Simulation summary

Q: What does a collision-limit estimate on r²SCAN-D4//PBE0-D3(BJ) give for the gas-phase reaction ZnEtCl → ZnEt + Cl (remark: not checked against measurements)?
A: The log10 of the upper limit to the high-pressure-limit rate constant (s⁻¹) at 200 °C is -32.6, the log10 of the upper limit to the high-pressure-limit rate constant (s⁻¹) at 300 °C is -24.0 and the log10 of the upper limit to the high-pressure-limit rate constant (s⁻¹) at 400 °C is -17.9.